DFT results

| Formula | Space group | System | Method | Remark | Total spin magnetic moment of the cell [μ_B] | Highest spin moment of any atom [μ_B] |
|---|---|---|---|---|---|---|
| rhombohedral scandium titanium vanadium oxide (Sc₂TiVO₆) | R3 | Hf-on-Sc substitution (Hf_Sc) (site 2 of 2), dopant: Hf, 12.5% | LDA+U | not the ground state | 13 | 2.425 |
| monoclinic InVO₄ | C2/m | Zr-on-vanadium substitution (Zr_V) (site 1 of 2), 1-in-4 replacement | MS1 | - | 1 | 0.438 |
| sodium hafnium iodide (Na₂HfI₆) | - | neutral vacancy on the Na sublattice (VNa) in a sheet, 36-atom simulation cell | mTASK | - | 1 | 0.096 |
| Ga2AlP2As | Pmm2 | neutral Ga vacancy (site 4 of 4), 24-atom cell | PBEsol | doubtful | 0.129 | 0.015 |
| monoclinic HfTi₂SiO₈ | P2 | neutral vacancy on the O sublattice (VO) (next to 1 Si and 2 Ti), 24-atom simulation cell | r²SCAN | - | 2 | 0.722 |
| ScSbO4 | P21/c | neutral Sb vacancy, 24-atom cell | TASK | - | 5 | 1.060 |
| In2GaAl3Sb6 | P3m1 | neutral In vacancy (site 2 of 2), 36-atom cell | r²SCAN | doubtful: the moment doesn't fit the electron count, so bands are partly filled on this k-mesh | 0.771 | 0.150 |
| monoclinic ordered W₀.₅Mo₀.₅S₀.₅Te₁.₅ | Cm | Sb-on-Te substitution (SbTe) (site 1 of 3), 1-in-12 replacement | r2SCAN+rVV10 | doubtful: the moment doesn't fit the electron count, so bands are partly filled on this k-mesh | 0.578 | 0.107 |
| monoclinic potassium sodium gallium iodide (K₂NaGaI₄) | P2/m | neutral Ga on the I site (GaI) (next to 2 Ga, 3 K and 1 Na), 32-atom simulation cell | LDA | - | 2 | 0.876 |
| rocksaline MgMoN₂ | - | Lu-on-Mo substitution (LuMo), 1-in-8 replacement | PBEsol | doubtful | 0.440 | 0.067 |
| trigonal indium iron selenide (In₇FeSe₈) | P3m1 | dopants on nearby sites | LDA | - | 8 | 3.134 |
| Cu2TlAlSe4 | I-42m | Mn substituting for Cu, 1 in 8 | LDA | doubtful: the moment doesn't fit the electron count, so bands are partly filled on this k-mesh | 4.594 | 4.418 |